Calculated properties

Within HSE06@PBE, a (0001)-oriented film of CaMg2Sb2 (~8 Å thick, outermost Mg replaced by Cd) is found to have a conduction band minimum below the vacuum level of 2.94 eV.
Neutral interstitial Ga (Ga_{i}) in InGa3AlAs5 (Cm, monoclinic) (periodic cell with 30 atoms) was studied in PBE (remark: doubtful), where its total spin moment per cell equals 0.271 μ_B and its maximum site-projected spin moment equals 0.014 μ_B.
Within r²SCAN, the (010) surface of Ca2PbO4 (Pbam) (14.6 Å film) is found to have an average nearest-neighbor distance ⟨dNN⟩ of 2.213 Å, a slab thickness between the outermost nuclei of 13.52 Å and a closest atom–atom distance of 2.118 Å.
Within MACE-MPA-0 (machine-learned potential), a neutral N vacancy (VN) (site 8 of 8) in GeSi5N8 (Pm, monoclinic) (relative to the pure elements, supercell of 28 atoms) is found to have an energy of formation of 4.85 eV.
Hf4ZrTiN4 (Pm, monoclinic) was studied in PBEsol, where its density of states N(E) averaged over approximately EF ± 0.4 eV equals 0.453 states/eV per atom and its mixing energy relative to Hf2ZrN2 and Hf2TiN2 in the P2/m structure equals 12.45 meV per atom.
Sb replacing Ti (SbTi) in Pb3ZrTi2O9 (Cmm2, orthorhombic) (1 out of 4) was studied in r²SCAN, where its substitution energy E_sub equals 7.05 eV.
Within PBE, Nb2C(10-10) surface (P-3m1, trigonal) (slab thickness = 13.6 Å) is found to have a density of states N(E) averaged over approximately EF ± 0.2 eV of 0.655 states/eV per atom.
Within r²SCAN, Pb replacing Ag (PbAg) (site 5 of 5) in Ag5HgSn2 (Pm, monoclinic) (dopant: Pb, 10%) is found to have a density of states N(E) averaged over approximately EF ± 0.4 eV of 0.322 states/eV per atom.
fcc Co(110) surface (slab thickness = 20.0 Å) was studied in CHGNet 0.3.0 (machine-learned potential), where its E_surf equals 1.70 J/m2. In the lab, Co (Fm-3m) shows a mean surface energy of 1.95 J/m² (solid-vapour, near melting point).
Ta4NbVC4 (C2/m) was studied in PW91 (remark: doubtful: it includes the strain energy of another functional's geometry), where its formation energy equals -0.62 eV/atom.
Within PBE, an atomically thin sheet of BiSb3Se2Te4 is found to have an IP of 5.03 eV.
Within PBEsol, Zn3CdO4 (Pm-3m, cubic) is found to have a K0 of 173 GPa.
The (110) surface of GeSiO4 (C2221) (15.2 Å film) was studied in HSE06@PBE, where its conduction band minimum below the vacuum level equals 3.62 eV.
Within RPBE, wurtzite AlSb (P63mc, hexagonal) is found to have a computed band gap of 1.07 eV. Measurements on AlSb (zincblende, F-43m) find a band gap of 1.58 eV (300 K).
Within PBE, Sc5GaN6(100) surface (C2/m, monoclinic) (slab thickness = 13.5 Å) is found to have an IP of 3.50 eV.
Within PBE, Fe4Co3Ni (I4/mmm) is found to have an a-axis lattice constant of 4.035 Å and a unit-cell edge length c of 11.33 Å.
Within PET-OMat-S (machine-learned potential), TaSiC2(10-10) surface (P63mc, hexagonal) (slab thickness = 8.3 Å) is found to have an E_surf of 1.60 J/m2.
A sheet of Al2SeS (R3m) (2 layers) was studied in PBE+D3(BJ), where its computed minimum vertical band gap equals 2.555 eV.
An atomically thin sheet of GeBi2Te4 (R3m, rhombohedral) (1 ML) was studied in r²SCAN (remark: doubtful: it includes the strain energy of another functional's geometry), where its formation energy equals -0.16 eV/atom.
ScIn2N3(100) surface (Cmc21, orthorhombic) (slab thickness = 16.0 Å) was studied in r²SCAN, where its IP equals 5.59 eV.
Within vdW-DF2, Ti3AlO6 (R3, rhombohedral) is found to have a density of states N(E) averaged over approximately EF ± 0.4 eV of 0.577 states/eV per atom.
Within PBE, B27 TiSi(010) surface (slab thickness = 5.4 Å) (remark: doubtful: it includes the strain energy of another functional's geometry) is found to have an E_surf of 1.92 J/m2.
Within PBEsol, Sr2TiTaO6 (P4/mmm, tetragonal) is found to have a density of states N(E) averaged over approximately EF ± 0.4 eV of 0.200 states/eV per atom.
W2Ni(101) surface (I4/mmm, tetragonal) (slab thickness = 8.9 Å) was studied in PBE, where its density of states N(E) averaged over approximately EF ± 0.2 eV equals 0.843 states/eV per atom.
Within PBEsol, InGaTe5(100) surface (I-4, tetragonal) (slab thickness = 11.9 Å) is found to have a conduction band minimum below the vacuum level of 4.38 eV.
Within r²SCAN, a (001)-oriented film of LuS (~11 Å thick, outermost Lu replaced by Sc) is found to have a WF of 2.78 eV.
An atomically thin sheet of Mo3Te5Se was studied in PBEsol (remark: doubtful), where its conduction band minimum below the vacuum level equals 3.91 eV.
chalcopyrite CaGeN2 was studied in LDA, where its atomic volume equals 12.6 Å³ per atom.
Cl replacing O (ClO) (4-fold site) in A-type La2O3 (1 out of 18) was studied in PBE, where its computed width of the largest electronic gap close to EF equals 3.586 eV and its computed E_LUMO − E_HOMO equals 0.000 eV. In experiments on undoped La2O3 (P-3m1), the band gap is 6.0 eV (approximate).
Within RPBE, S replacing Cl (SCl) in H6AlO4Cl (C2/c, monoclinic) (1 out of 4) is found to have a total spin moment per cell of 1 μ_B and a maximum site-projected spin moment of 0.457 μ_B.
Ga replacing Fe (GaFe) in HFeO2 (Pmn21, orthorhombic) (1 out of 8) was studied in PBEsol (remark: doubtful), where its volumetric strain based on volume per atom equals 1.770 %.
Within vdW-DF-C09, NiAu(001) surface (C2/m, monoclinic) (slab thickness = 17.1 Å) is found to have a magnetic moment of 0.21 Bohr magnetons per atom.